Simulation summary

| Compound | Case | Theory | Remark | Initial-state chemical shift of the Ga 1s binding energy from its mean in the defect-free film [eV] | Initial-state gallium 1s core-electron binding energy minus that of the same atom without the defect [eV] |
|---|---|---|---|---|---|
| a-InGaZnO4 (cooling rate 270 K/ps) | Ga atom (bonded to 4 O; 3.86 Å from the defect) at interstitial H (charge -1; as H on metal; nearest metals In at 1.8 Å, In at 1.9 Å, In at 2.6 Å, Zn at 3.2 Å and In at 3.6 Å) | r2SCAN | not checked against measurements; a learned potential made the glass; usually not the lowest form at this charge; without the cell's charged background, about 0.2 eV higher per unit of positive charge; with the core hole its sign may differ | 0.05 | 0.09 |
| amorphous In-Ga-Zn oxide (In:Ga:Zn = 2:3:1) | Ga atom (bonded to 4 O; 3.13 Å from the defect) at an O vacancy holding one H (charge +1; as H on metal; the missing O was bonded to 1 In and 2 Ga; nearest metals Ga at 1.7 Å, In at 2.0 Å, Ga at 2.8 Å, Ga at 2.9 Å and Ga at 3.3 Å) | r2SCAN | not checked against measurements; a learned potential made the glass; without the cell's charged background, about 0.2 eV higher per unit of positive charge; with the core hole its sign may differ | 0.34 | 0.05 |